amorphous InGaZnO4 with a low mass density of 5.53 g cm⁻³, O atom (bonded to 4 Ga at 1.89 to 2.07 Å), quenched structure 7, no defects; LAK on r²SCAN geometries (remark: such values missed their lab check; a learned potential made the glass); quadrupole coupling C_Q of ¹⁷O -2.15 MHz